Simulation summary

PBE+D3(BJ) predicts that WMoO4 (space group Cm) (at 4 GPa) has a cell parameter a of 9.663 Å, a lattice constant b of 2.812 Å, a cell parameter along the c axis of 4.870 Å, a theoretical density of 8.753 g cm⁻³, a mean NN distance of 2.029 Å and a minimum distance from Mo to its nearest neighbors of 2.038 Å.

PET-OMat-S (machine-learned potential) gives InGaPSb (space group P3m1, #156) ((0001) biaxial strain, ε = +2.4%) an atomic volume of 29.3 Å^3/atom.